At the dielectric-dependent PBE0 level, amorphous Ta0.6Y0.4O2.1 on monolayer MoTe2 (remark: a learned potential made the glass; this method failed its lab check) shows a calculated band-gap energy of the gate insulator of 5.757 eV. According to r²SCAN+rVV10 with HSE06 band edges, a CuAl(112̄) [C2/m]/KSmS₂(101̄4) [R3̄m] stack (remark: this method failed a lab check: a barrier's change between two metals on one substrate; 4f levels left out) has a Φ_Bn of 0.83 eV and a Φ_Bp of 2.26 eV. According to HSE06, In substituting for Si at the Ag(111)/Si(111) interface (1.95×10¹⁴ per cm²) (remark: another sort of site lies lower; a lone dopant may differ; an idealized interface; the same calculation in r2SCAN failed its lab check) has a Φ_Bn of 0.87 eV and a Schottky barrier height for holes of 0.28 eV. At the r²SCAN with HSE06 band edges level, AlN(101̄0) contacted by Rh (remark: this method failed its lab check) shows a Φ_Bn of 3.08 eV and a Φ_Bp of 2.53 eV. According to a dielectric-dependent hybrid+SOC, β-Al1.25In0.25Ga0.5O3/β-In0.25Ga1.75O3 on β-Ga2O3(001) has a band offset CBM(β-In₀.₂₅Ga₁.₇₅O₃) − CBM(β-Al₁.₂₅In₀.₂₅Ga₀.₅O₃) of -0.834 eV, a calculated energy gap of β-Al₁.₂₅In₀.₂₅Ga₀.₅O₃ of 5.923 eV and a calculated energy gap of β-In₀.₂₅Ga₁.₇₅O₃ of 4.863 eV. According to r²SCAN+rVV10, PdSe2 on ZrS2 has a binding energy per unit area of 14.11 meV Å⁻², an interlayer separation of 3.212 Å and an interface dipole energy of -0.146 eV. At the r²SCAN+rVV10 level, P-6m2 NbN(10-10) on Pnnm CaBr2(010) shows a closest atomic contact across the interface of 2.82 Å and an interface dipole potential of -1.06 eV. At the r²SCAN+rVV10 with HSE06 band edges level, YNiBi(100) [F4̄3m] with a LaP(100) [Fm3̄m] overlayer shows a band offset VBM(LaP) − VBM(YNiBi) of -0.26 eV and a band offset CBM(LaP) − CBM(YNiBi) of -0.41 eV.